Calculations on a neutral Au monovacancy in Au2BaIn (space group No. 166) (32-atom supercell, referenced to the pure elements) with vdW-DF-cx (remark: doubtful: it includes the strain energy of another functional's geometry) yield a formation energy of 0.88 eV.